DFT results

When the (100) surface of CuCeSb<sub>2</sub> (space group P4/nmm, tetragonal) (slab thickness = 4.3 Å) is calculated with DFT (PBEsol), the work function is 3.9 eV.
When the (0001) surface of lonsdaleite-type tin (slab thickness 11.3 Å, H-passivated) is calculated with DFT (PBE), the work function is 4.5 eV.